DFT results

With DFT-PBEsol, we obtain for Pd7 Pt1 Si4 (Pmm2) an energy of formation of -0.61 eV per atom. With r²SCAN+rVV10, we obtain for Al1 In2 P3 (P3m1) (remark: doubtful: it includes the strain energy of another functional's geometry) an energy of formation of -0.45 eV per atom. Calculations on α-quartz silica with PET-OMat-S (machine-learned potential) yield an elastic constant C44 of 55.27 GPa, a Poisson's ratio (Hill average) of 0.096, a longitudinal speed of sound in a polycrystal of 6.251 km/s, a transverse speed of sound in a polycrystal of 4.179 km/s and an elastic Debye temperature of 574.0 K. When it is measured, the C44 is 58.26 GPa (α-quartz), the Poisson's ratio is 0.077 (α, isotropic aggregate average), the longitudinal speed of sound is 5970 m/s (quartz, mean over crystal orientations), the transverse speed of sound is 3850 m/s, or 3.85 km/s (quartz, single crystal, 0° Y-cut thickness shear, constant field) and the Debye temperature is 570 K (quartz, 298 K, from elastic constants, from room-temperature elastic constants). With HSEsol, we obtain for ordered GaP0.6As0.4 (R3m) a computed smallest direct gap of 1.659 eV. When GaP0.6As0.4 (alloy, F-43m) is measured, the smallest direct gap is 2.16 eV (polycrystal, 1e+17 carriers per cm³, 300 K, electroreflectance). With DFT-PBE, we obtain for O3 Sn1 Zn2 (Cmc21) a volume of 14.2 Å³ per atom. With DFT-PBE, we obtain for C1 N1 Zr2 (P4/mmm) ((001) plane strained biaxially by -2.4%) a density of states within about 0.2 eV of the Fermi level of 0.249 states/eV per atom, a mean Fermi velocity of 8.059 10⁵ m/s, an energy relative to the unstrained cell of 27.84 meV/atom and a mean in-plane stress, positive in tension of -15.55 GPa. Calculations on HfZr2TiSi4 (Pm) (+2.4% biaxial strain in the (100) plane) with revTPSS yield a density of states within about 0.2 eV of the Fermi level of 0.265 states/eV per atom. With HSE06@PBE, we obtain for a 2D sheet of boron nitride a computed band gap of 5.65 eV. Calculations on ordered W0.75Mo0.25S2 (P-6m2) (+2.4% shear deformation between [0001] and [11-20]) with rVV10 yield a mean distance to the nearest neighbour of 2.438 Å, a shortest distance from Mo to its first shell of neighbours of 2.434 Å and a longest distance from Mo to its first shell of neighbours of 2.436 Å. With DFT-PBEsol, we obtain for HfTi2VO8 (Pmmm) a longest distance from O to its first shell of neighbours of 2.073 Å. With DFT (LDA), we obtain for Al3 As1 P2 (Imm2) (+2.4% biaxial strain parallel to (001), zero out-of-plane strain) (remark: without LO-TO splitting) a top optical phonon of 410 cm⁻¹. With MACE-MPA-0 (machine-learned potential), we obtain for ordered Hf0.25Zr0.25Ti0.5O2 (C222) (+0.8% axial strain in the [001] direction) an energy relative to the unstrained cell of 0.393 meV/atom and a uniaxial stress, positive in tension of 1.186 GPa.